[r²SCAN] cubic Y3HfN4 (Pm-3m): calculated density = 7.59 g cm⁻³, energy above the lowest-energy combination of other phases = 72 meV atom⁻¹, atomisation energy per atom = 6.66 eV/atom, N(E_F) = 0.14 per eV per atom
[r²SCAN] hexagonal SrPtZn3Ge (P-6m2): calculated density = 8.04 g cm⁻³, energy above the lowest-energy combination of other phases = 219 meV atom⁻¹, atomisation energy per atom = 2.99 eV/atom, N(E_F) = 0.41 per eV per atom
[r²SCAN] ScRh3Ge2 (P63/mmc): calculated density = 9.12 g cm⁻³, energy above the lowest-energy combination of other phases = 9 meV atom⁻¹, atomisation energy per atom = 5.52 eV/atom, N(E_F) = 0.32 per eV per atom
[r²SCAN] hexagonal Hf4GaC3 (P63/mmc): calculated density = 11.84 g cm⁻³, energy above the lowest-energy combination of other phases = -2 meV atom⁻¹, atomisation energy per atom = 7.38 eV/atom, N(E_F) = 0.15 per eV per atom
[r²SCAN] hexagonal Mg2TaAlB8 (P6/mmm): calculated density = 5.21 g cm⁻³, energy above the lowest-energy combination of other phases = 15 meV atom⁻¹, atomisation energy per atom = 5.71 eV/atom, N(E_F) = 0.16 per eV per atom
[r²SCAN] orthorhombic SrMgSi (Pnma): calculated density = 3.07 g cm⁻³, energy above the lowest-energy combination of other phases = 13 meV atom⁻¹, atomisation energy per atom = 3.19 eV/atom
[r²SCAN] tetragonal TmTaSi (P4/nmm): calculated density = 10.46 g cm⁻³, energy above the lowest-energy combination of other phases = -10 meV atom⁻¹, N(E_F) = 0.37 per eV per atom
[r²SCAN] orthorhombic Sc6GeSe5 (Pmmm): calculated density = 4.97 g cm⁻³, energy above the lowest-energy combination of other phases = 18 meV atom⁻¹, atomisation energy per atom = 5.09 eV/atom, N(E_F) = 0.50 per eV per atom
[r2SCAN+rVV10] CuNiSbS3 (P212121): calculated density = 5.13 g cm⁻³, energy above the lowest-energy combination of other phases = -5 meV atom⁻¹, atomisation energy per atom = 3.91 eV/atom; vs measured: density 4.97 g/cm³ (lapieite)
[r²SCAN] rhombohedral ordered W0.875Mo0.125 (R-3m): calculated density = 18.08 g cm⁻³, energy above the lowest-energy combination of other phases = -1 meV atom⁻¹, atomisation energy per atom = 7.68 eV/atom, N(E_F) = 0.37 per eV per atom
[r²SCAN] rhombohedral Sr2Ta15O32 (R-3): calculated density = 9.18 g cm⁻³, energy above the lowest-energy combination of other phases = 4 meV atom⁻¹, atomisation energy per atom = 7.35 eV/atom, N(E_F) = 0.20 per eV per atom
[r²SCAN] trigonal CaLaAgF6 (P3): calculated density = 5.38 g cm⁻³, energy above the lowest-energy combination of other phases = 15 meV atom⁻¹, atomisation energy per atom = 5.23 eV/atom
[r²SCAN] tetragonal Na2HgGeO4 (I-4): calculated density = 5.37 g cm⁻³, energy above the lowest-energy combination of other phases = 46 meV atom⁻¹, atomisation energy per atom = 3.75 eV/atom
[r²SCAN] cubic Ba8SrB6N12 (Pm-3m): calculated density = 4.65 g cm⁻³, energy above the lowest-energy combination of other phases = -2 meV atom⁻¹, atomisation energy per atom = 5.41 eV/atom
[r²SCAN] CsNb4O5F (P4/mmm): calculated density = 6.58 g cm⁻³, energy above the lowest-energy combination of other phases = -3 meV atom⁻¹, atomisation energy per atom = 6.29 eV/atom, N(E_F) = 0.17 per eV per atom
[r²SCAN] orthorhombic Ti2Zn3Al3 (Pmmm): calculated density = 5.19 g cm⁻³, energy above the lowest-energy combination of other phases = -6 meV atom⁻¹, atomisation energy per atom = 3.47 eV/atom, N(E_F) = 0.35 per eV per atom
[r²SCAN] tetragonal Pt4Au5 (I4/mmm): calculated density = 19.80 g cm⁻³, energy above the lowest-energy combination of other phases = 56 meV atom⁻¹, atomisation energy per atom = 4.37 eV/atom, N(E_F) = 0.64 per eV per atom
[r²SCAN] monoclinic BiAuO2 (C2/c): calculated density = 8.47 g cm⁻³, energy above the lowest-energy combination of other phases = 144 meV atom⁻¹, atomisation energy per atom = 3.57 eV/atom
[r²SCAN] tetragonal ThCo2Sn2 (P4/nmm): calculated density = 9.78 g cm⁻³, energy above the lowest-energy combination of other phases = 93 meV atom⁻¹, atomisation energy per atom = 4.61 eV/atom, N(E_F) = 0.58 per eV per atom
[optB86b-vdW] AgAuCl4 (C2/c): calculated density = 5.11 g cm⁻³, energy above the lowest-energy combination of other phases = -42 meV atom⁻¹
[GGA-PBEsol] orthorhombic Ba2YMn3O7 (Pmmm): calculated density = 6.28 g cm⁻³, N(E_F) = 0.18 per eV per atom
[r²SCAN] orthorhombic Ga4SnO7 (Pmn21): calculated density = 4.84 g cm⁻³, energy above the lowest-energy combination of other phases = 95 meV atom⁻¹, atomisation energy per atom = 4.75 eV/atom
[r2SCAN+rVV10] orthorhombic Y3As2Te (Immm): calculated density = 5.82 g cm⁻³, energy above the lowest-energy combination of other phases = 28 meV atom⁻¹, atomisation energy per atom = 5.39 eV/atom, N(E_F) = 0.28 per eV per atom
[r²SCAN] rhombohedral Zr3Ru4In (R-3m): calculated density = 9.67 g cm⁻³, energy above the lowest-energy combination of other phases = -47 meV atom⁻¹, atomisation energy per atom = 6.20 eV/atom, N(E_F) = 0.45 per eV per atom